DFT results

Q: What does r²SCAN+rVV10 give for the band of the Ga-O stretch of OH bonded to Ga (mixed with the bend of OH bonded to two Zn; the lower in wavenumber of 2 such; 2 modes per cell) at the reacting site before the step O-H* + WF6 → O-WF5* + HF on InGaZnO4 (amorphous, surface OH: 6.9 nm⁻²) (slab model with a cell area of 1.2 nm²) (remark: such values missed their lab check in r2SCAN+rVV10; one small patch, and a learned potential made the glass)?
A: The harmonic wavenumber of the band's lowest mode is 616 cm-1, the harmonic wavenumber of the band's highest mode is 635 cm-1, the harmonic wavenumber (as seen by a field normal to the surface) is 623 cm-1 and the harmonic wavenumber (as seen by a field parallel to the surface) is 616 cm-1.

Q: What does DFT-PBEsol give for a (111)-oriented rock-salt MgO/ZnO superlattice (R-3m symmetry, 2/2 cation layers per period, zero-stress geometry, a ≤ b ≤ c in pseudocubic notation, single-domain state at constant strain and 0 K) (remark: not checked against measurements; r2SCAN+rVV10 misses the rise in permittivity seen in real (Be,Mg)O films)?
A: The mean static permittivity is 16.6, the static permittivity normal to the layers is 14.7, the static permittivity along a is 16.6, the static permittivity along b is 16.6 and the static permittivity along c is 16.6.

Task: estimate the PBEsol ΔSCF on r²SCAN+rVV10 geometries result for a C atom (in C2H5OSi; bonded to 2 H, O and C) of the adsorbed product of the step O-H* + (O)2Si(OEt)2* → (O)3Si(OEt)* + EtOH (earlier: Si(OEt)4 binds at O-H and loses OEt as EtOH, then the grafted group loses OEt as EtOH to another O-H) on a-SiO2 functionalized with OH at 4.1 groups/nm² (0.69 nm⁻² coverage) (remark: its lab check passed, but had no case like this; one small patch, and a learned potential made the glass; the surface is metastable, as it has a lower form; the product may have lower forms).
Answer: core-level C 1s binding energy (from the vacuum level of the adsorbate-free surface, calibrated to one measured line) 291.95 eV

Task: estimate the DFT-r2SCAN result for a Zn atom (bonded to 4 O at 1.94 to 2.03 Å) in amorphous In-Zn oxide (In:Zn = 1:3) (defect-free, quenched sample 7) (remark: such values missed their lab check; a learned potential made the glass).
Answer: quadrupole coupling C_Q of ⁶⁷Zn -10.8 MHz and field-gradient asymmetry η 0.36

Task: estimate the DFT (LDA) result for an SnS-type monolayer of PbSnSSe (Sn and S above, Pb and Se below) (in a form with the polar displacement along the diagonal, on its own relaxed lattice) (remark: not checked against measurements).
Answer: energy relative to the polar form 5.85 meV per 4-atom cell

Q: What does r²SCAN+rVV10 give for an I atom (in I3Si; bonded to Si) of reacted SiI4 (split into I3Si (on Hf and O) and I (on Hf)) on bare monoclinic-phase HfO2 (-111) substrate (0.76 nm⁻² coverage) (remark: other products may be lower)?
A: The bond length I-Si is 2.42 Å and the height above the adsorbate-free surface's top heavy atom is 3.0 Å.

Q: What does DFT-HSE06 give for an O vacancy with 2 N in place of 2 O beside it near the interface of amorphous HfO2 on amorphous InGa3Zn2O8 (0.7 Å into the amorphous InGa3Zn2O8 from interface 1) (remark: one site in one model; a nearby site is lower; a lower state of another sort isn't counted; a lower structure may be missing; involves a charge at which two N have bonded as N2 or its anion; the defect moves or rebonds away from this site; not checked against measurements)?
A: The passivation reaction energy (negative if exothermic) exchanging atoms with N2 molecules and O2 molecules (Fermi level at mid-gap of amorphous InGa3Zn2O8) is 1.52 eV.

Q: What does rev-vdW-DF2 give for SiHCl2 adsorbed at 13.4 Si nm⁻² precoverage on the Ni-terminated δ-Ni2Si(100) surface (axes b<a<c) (periodic surface cell of 1.05 square nanometres) (remark: this method missed its lab check on clean surfaces; the surface itself rearranges)?
A: The formation energy (against HCl(g), SiH4(g) and H2(g)) is -2.69 eV and the change in adsorption energy from the clean surface (positive if weaker) is 0.69 eV.

Task: estimate the LAK on r²SCAN geometries result for a Ga atom (bonded to 5 O; 3.90 Å from the defect) at interstitial H (charge -1; as H on metal; nearest metals Ga at 1.6 Å, Zn at 1.8 Å, Zn at 3.0 Å, Ga at 3.4 Å and Ga at 3.4 Å) in a-Ga-Zn-O (cation ratio Ga:Zn = 2:1) (remark: such values missed their lab check; a learned potential made the glass; usually not the lowest form at this charge).
Answer: quadrupole coupling C_Q of ⁷¹Ga 23.8 MHz

Task: estimate the r²SCAN+rVV10//rev-vdW-DF2 result for I transfer from adsorbed SiI3CH3 to the Mo/Si-terminated tetragonal MoSi2(110) surface to give SiI2CH3* and I* (remark: the same calculation in rev-vdW-DF2 missed its lab check; the saddle has no imaginary mode on a rigid slab; the barrier may be too low, as DFT didn't follow the whole path; an earlier saddle may be higher).
Answer: activation barrier from the adsorbed reactant 0.30 eV and energy of the transition state relative to the gas-phase reactant -2.51 eV

Task: estimate the DFT-HSE06 result for V_O with 2 added H near the m-HfO2(001)/a-SiO2 interface (z = 2.0 Å into amorphous SiO2, with z = 0 at interface 1) (remark: one site in one model; the passivant doesn't stay bonded at the defect; this method missed its lab check).
Answer: transition level above valence band of monoclinic HfO2 (+4/+2) 2.44 eV

Task: estimate the harmonic transition-state theory on rev-vdW-DF2 result for the reaction Ir(C2H4)2(acac)* → Ir(C2H4)2* + acac* on Ir(211) precovered with 6.6 CH3 per nm² (1.82 nm² cell, acac: acetylacetonate) (remark: this method missed its lab check on clean surfaces' barriers; the barrier may be far too high, as the path may not begin at the reactant's lowest pose; any barrier to entering the layer is left out; DFT didn't follow the whole path; may be too fast, as any rise to the separated fragments isn't counted).
Answer: log10 of the reaction probability per collision from the gas (300 °C, if the layer doesn't block it) -8.7

Q: What does r²SCAN+rVV10 give for one Cd atom on free-standing monolayer 1T-PtSe2 with two Se vacancies, one in each face and as close as they can be (remark: this method missed its lab check)?
A: The binding energy (at its deepest site, against the free atom, positive if bound) is 1.81 eV, the energy relative to the free atom (at the transition state for passing through) is -0.84 eV, the energy relative to bulk Cd (at its deepest site) is -0.49 eV, the energy relative to bulk Cd (at the transition state for passing through) is 0.49 eV, the energy relative to an adatom on the pristine sheet (at its deepest site) is -1.52 eV and the energy relative to an adatom on the pristine sheet (at the transition state for passing through) is -0.55 eV.

Task: estimate the LDA on r²SCAN+rVV10 geometries result for a shorted capacitor of tetragonal (P4mm) PbZr0.5Ti0.5O3 (001) between Rh(001) electrodes (16 cation planes thick, ending in (Zr,Ti)O2 below and PbO above, ordered alloy, fcc Rh strained to fit the film, single domain) (remark: not checked against measurements; the electrode is strained by up to 6.0%; an interface reacted; such voltages were far off in lab checks, mostly with the wrong sign).
Answer: built-in voltage (top electron barrier minus bottom, at zero displacement field) 0.11 V

Task: estimate the DFT-HSE06 result for N on C's site with added H near the interface of nitrided SiO2 on the polar faces of 4H-SiC (6.4 Å from interface 1 into the 4H-SiC, Si-face (0001) 4H-SiC in contact with nitrided SiO2) (remark: one site in one model; the passivant doesn't stay bonded at the defect).
Answer: net spin moment (charge state +1) 1 μB and largest Hirshfeld spin of one atom, on H (charge state +1) 0.26 μB

Q: What does r²SCAN with HSE06 band edges give for a lanthanum atom occupying an aluminum lattice site (La_{Al}) in cubic Al3InP4 in P-43m, no. 215 (ordered compound, μ_i set to the pure elements) (remark: not converged with the cell's size; not checked against measurements)?
A: The formation energy with Fermi level in mid gap is 0.24 eV and the most stable charge with Fermi level in mid gap is 0.00 e.

Task: estimate the PBE0-D3(BJ)//ωB97X-D3(BJ) result for the gas-phase dissociative ionization e⁻ + BH(iPr)2 → B(iPr)2⁺ + H + 2 e⁻ (remark: not checked against measurements).
Answer: thermochemical threshold energy at 0 K 9.95 eV

Q: What does rev-vdW-DF2 give for an individual boron adatom on the surface of monolayer 1T-SnS2 (remark: not checked against measurements)?
A: The adsorption energy from the free atom (negative if bound) is -5.598 eV.

Task: estimate the rev-vdW-DF2//r²SCAN+rVV10 result for the reaction Zr(OCH3)2* + F* + CH3OH(g) → Zr(OCH3)3* + HF(g) at a top Zr atom (originally bonded to 6 F; already out on the surface, 6.4 Å from its lattice site) on fluorinated (-111) facet of m-ZrO2 carrying 18.0 F per square nanometre (rebuilt surface geometry, in-plane cell area 1.33 nm²) (remark: not checked against measurements; includes a rearrangement of the surface; the surface has many rebuilt forms, and lower ones may exist; the surface is metastable, as it has a lower form).
Answer: reaction energy of the ligand's uptake 0.21 eV

Task: estimate the DFT-HSE06 result for the vacancy-carbon pair (V_{Ga}–C_{As}) in gallium monoarsenide (μ_tot(q = -2) = 2 μB, μ_tot(q = -3) = 1 μB) (remark: the pair isn't bound at some charges; such energies were too low in their lab check).
Answer: vertical emission energy if radiative (electron capture at charge -2) 0.46 eV, vertical photoionization energy (electron release from charge -3) 0.82 eV, vertical emission energy if radiative (hole capture at charge -3) 0.53 eV and vertical photoionization energy (hole release from charge -2) 0.89 eV

Task: estimate the ωB97X-D3(BJ) result for the transition state of the gas-phase oxidative addition Ir(Me-amd)(CO) + CH3OH → IrH(Me-amd)(CH3O)(CO) (singlet path; Me-amd: N,N'-dimethylacetamidinate).
Answer: magnitude of the imaginary frequency 1163 cm-1 and total Hirshfeld charge on the first reactant's atoms 0.08 e

Q: What does r²SCAN+rVV10 give for a C atom (in a molecule with no bond to the surface; bonded to 3 H and C) of intact adsorbed EtCOOH on OH- and H-passivated Si(100)-2×1 (one of each per dimer, OH lining one side of the row and H the other) (0.85 nm⁻² coverage) (remark: the surface is metastable, as it has a lower form; at best metastable, as a reacted form is lower)?
A: The bond length C-H is 1.09 Å, the bond length C-C is 1.52 Å and the height above the adsorbate-free surface's top heavy atom is 2.6 Å.

Task: estimate the rev-vdW-DF2 result for the reaction Co(tmeda)Cl2* + H* → Co(tmeda)Cl* + HCl* on Si-terminated CoSi2(111) (tmeda: tetramethylethylenediamine) (remark: this method puts whole depositions too far uphill).
Answer: reaction energy (each species adsorbed separately) 0.50 eV

Task: estimate the harmonic transition-state theory on r²SCAN+rVV10//rev-vdW-DF2 result for the H-elimination step cyclo[CH2CH2CH2CH2CH2CH2]* → cyclo[CH2CH2CH2CH2CH2CH]* + H* on an Rh(100) slab (remark: the same calculation in rev-vdW-DF2 missed its lab check on barriers).
Answer: log10 of the forward rate constant in s⁻¹ (200 °C) 9.3, log10 of the forward rate constant in s⁻¹ (300 °C) 9.9, log10 of the forward rate constant in s⁻¹ (400 °C) 10.3, log10 of the backward rate constant in s⁻¹ (300 °C, per site at unit coverages) 7.3 and log10 of the reaction probability per collision from the gas (300 °C) 0.0